Simulation summary

| crystal | space group | method | result |
|---|---|---|---|
| SrMgAuZn2 | Imm2, #44 | DFT (r2SCAN) | 11 component of the elastic stiffness tensor in Voigt notation 70.7 GPa; 12 component of the elastic stiffness tensor in Voigt notation 43.9 GPa; 13 component of the elastic stiffness tensor in Voigt notation 47.4 GPa; 22 component of the elastic stiffness tensor in Voigt notation 67.9 GPa; 23 component of the elastic stiffness tensor in Voigt notation 45.7 GPa; 33 component of the elastic stiffness tensor in Voigt notation 84.4 GPa |
| Zr3IrCu2Al3 | P-62m, #189 | DFT (r2SCAN) | 11 component of the elastic stiffness tensor in Voigt notation 225 GPa; 12 component of the elastic stiffness tensor in Voigt notation 85.2 GPa; 13 component of the elastic stiffness tensor in Voigt notation 117 GPa; 33 component of the elastic stiffness tensor in Voigt notation 194 GPa; 44 component of the elastic stiffness tensor in Voigt notation 101 GPa |
| SrMo2O5(SeO3)2 | P-1 | r2SCAN+rVV10 | 24 component of the elastic stiffness tensor in Voigt notation -31.3 GPa; 25 component of the elastic stiffness tensor in Voigt notation -0.5 GPa; 26 component of the elastic stiffness tensor in Voigt notation 20.4 GPa; 34 component of the elastic stiffness tensor in Voigt notation -10.7 GPa; 35 component of the elastic stiffness tensor in Voigt notation 17.0 GPa; 36 component of the elastic stiffness tensor in Voigt notation 10.0 GPa |
| SrSi6N8 | Imm2 | DFT (r2SCAN) | 11 component of the elastic stiffness tensor in Voigt notation 280 GPa; 12 component of the elastic stiffness tensor in Voigt notation 98.6 GPa; 13 component of the elastic stiffness tensor in Voigt notation 65.3 GPa; 22 component of the elastic stiffness tensor in Voigt notation 323 GPa; 23 component of the elastic stiffness tensor in Voigt notation 75.3 GPa; 33 component of the elastic stiffness tensor in Voigt notation 383 GPa |